Q: What does r²SCAN give for a Zn atom (with a share of the trapped electrons; neighbours O at 1.87, 1.89 and 1.89 Å; nearest metal Zn at 2.91 Å; 2.4 Å from the defect) at an O vacancy (charge 0; the missing O was bonded to 2 In and 2 Zn; nearest metals In at 1.5 Å, Zn at 1.9 Å, Zn at 2.4 Å, In at 2.5 Å and Zn at 2.9 Å) in amorphous ternary oxide containing indium and zinc in a mole ratio of 1 to 2 (remark: such values missed their lab check; a learned potential made the glass; includes a lasting rearrangement of the glass)?
A: The quadrupole coupling C_Q of ⁶⁷Zn is 51.4 MHz and the field-gradient asymmetry η is 0.16.

Task: estimate the r²SCAN result for a Zn atom (bonded to 4 O; 2.91 Å from the defect) at interstitial H (charge -1; as a hydroxyl; nearest metals Zn at 2.3 Å, Zn at 2.5 Å, Zn at 2.7 Å, In at 2.7 Å and In at 2.7 Å) in amorphous ternary oxide containing indium and zinc in a mole ratio of 1 to 3 (remark: such values missed their lab check; a learned potential made the glass; it may ionize in a larger cell; metals trap two of the electrons, and in HSE06 such forms are almost never as stable as charge +1).
Answer: quadrupole coupling C_Q of ⁶⁷Zn 30.2 MHz and field-gradient asymmetry η 0.56

Q: What does r²SCAN give for a Zn atom (bonded to 4 O; 4.00 Å from the defect) at an O vacancy (charge 0; the missing O was bonded to 1 Ga and 2 Zn; nearest metals Ga at 1.5 Å, Zn at 1.7 Å, Zn at 2.2 Å, Zn at 3.1 Å and Zn at 3.2 Å) in amorphous In-Ga-Zn-O (In:Ga:Zn = 1:1:4) (remark: such values missed their lab check; a learned potential made the glass; the sign means little, as η is near 1)?
A: The quadrupole coupling C_Q of ⁶⁷Zn is 14.8 MHz and the field-gradient asymmetry η is 0.94.

Q: What does r²SCAN give for a Zn atom (bonded to 4 O; 2.95 Å from the defect) at an O vacancy with one H 2.9 Å away (charge -1; as H on metal; the missing O was bonded to 1 Ga and 3 Zn; the metals nearest to the vacant site are Zn at 1.7 Å, Ga at 1.7 Å, Zn at 1.7 Å, Zn at 2.6 Å and Zn at 2.9 Å) in amorphous In-Ga-Zn oxide (In:Ga:Zn = 1:3:6) (remark: such values missed their lab check; a learned potential made the glass; metals trap two of the electrons, and in HSE06 such forms are almost never as stable as charge +1)?
A: The quadrupole coupling C_Q of ⁶⁷Zn is -15.2 MHz and the field-gradient asymmetry η is 0.26.

Task: estimate the HSE06 on r2SCAN geometries result for a Zn atom (bonded to 4 O; to 3 O without the defect; 3.43 Å from the defect) at an O vacancy with one H 4.0 Å away (charge -1; as H on metal; the missing O was bonded to 2 In and 1 Ga; the metals nearest to the vacant site are Zn at 1.7 Å, In at 2.0 Å, In at 2.5 Å, Zn at 3.0 Å and Ga at 3.5 Å) in non-crystalline InGaZnO₄ formed by cooling at 270 kelvin per picosecond (remark: such values missed their lab check; a learned potential made the glass; it may ionize in a larger cell; metals trap two of the electrons, and in HSE06 such forms are almost never as stable as charge +1).
Answer: quadrupole coupling C_Q of ⁶⁷Zn -25.5 MHz

Q: What does LAK on r2SCAN geometries give for a Zn atom (bonded to 5 O; to 4 O without the defect; 3.92 Å from the defect) at an O vacancy (charge 0; the missing O was bonded to 4 Zn; nearest metals Zn at 1.6 Å, Zn at 1.8 Å, Zn at 1.8 Å, Zn at 2.2 Å and Zn at 2.7 Å) in amorphous In-Zn oxide (In:Zn = 1:5) (remark: such values missed their lab check; a learned potential made the glass; it may ionize in a larger cell)?
A: The quadrupole coupling C_Q of ⁶⁷Zn is 27.1 MHz.

Task: estimate the LAK on r2SCAN geometries result for a Zn atom (neighbours O at 1.77 and 1.80 Å; nearest metal Zn at 2.86 Å; 2.45 Å from the defect) at an O vacancy (charge +2; the missing O was bonded to 1 Ga and 2 Zn; nearest metals Ga at 1.8 Å, Zn at 2.1 Å, Zn at 2.5 Å, Zn at 3.2 Å and Zn at 3.6 Å) in amorphous ternary oxide containing gallium and zinc in a mole ratio of 1 to 5 (remark: such values missed their lab check; a learned potential made the glass).
Answer: quadrupole coupling C_Q of ⁶⁷Zn -60.1 MHz and field-gradient asymmetry η 0.18

Task: estimate the LAK on r2SCAN geometries result for a Zn atom (bonded to 5 O at 2.02 to 2.20 Å) in amorphous In-Ga-Zn-O (In:Ga:Zn = 1:2:1) (quenched structure 6, no defects) (remark: such values missed their lab check; a learned potential made the glass; the sign means little, as η is near 1).
Answer: quadrupole coupling C_Q of ⁶⁷Zn 8.6 MHz

Task: estimate the HSE06 on r2SCAN geometries result for a Zn atom (bonded to 4 O; 3.69 Å from the defect) at interstitial H (charge -1; as H on metal; nearest metals In at 1.9 Å, In at 2.2 Å, Ga at 2.9 Å, Zn at 2.9 Å and In at 3.1 Å) in amorphous In-Ga-Zn-O (In:Ga:Zn = 10:1:1) (remark: such values missed their lab check; a learned potential made the glass; usually not the lowest form at this charge).
Answer: quadrupole coupling C_Q of ⁶⁷Zn 18.0 MHz

Q: What does HSE06 on r2SCAN geometries give for a Zn atom (bonded to 4 O; 3.89 Å from the defect) at interstitial H (charge -1; as H on metal; nearest metals Zn at 1.6 Å, In at 2.0 Å, In at 3.3 Å, In at 3.3 Å and Zn at 3.4 Å) in amorphous In-Ga-Zn oxide (In:Ga:Zn = 5:1:6) (remark: such values missed their lab check; a learned potential made the glass; usually not the lowest form at this charge; the sign means little, as η is near 1)?
A: The quadrupole coupling C_Q of ⁶⁷Zn is -21.9 MHz.

Task: estimate the LAK on r2SCAN geometries result for a Zn atom (bonded to 4 O at 1.91 to 1.98 Å) in amorphous ternary oxide containing indium and zinc in a mole ratio of 2 to 1 (quenched structure 6, no defects) (remark: such values missed their lab check; a learned potential made the glass).
Answer: quadrupole coupling C_Q of ⁶⁷Zn 22.5 MHz

Q: What does LAK on r2SCAN geometries give for a Zn atom (bonded to 4 O at 1.94 to 2.02 Å) in amorphous In-Ga-Zn-O (In:Ga:Zn = 3:2:1) (quenched structure 7, no defects) (remark: such values missed their lab check; a learned potential made the glass)?
A: The quadrupole coupling C_Q of ⁶⁷Zn is 13.6 MHz.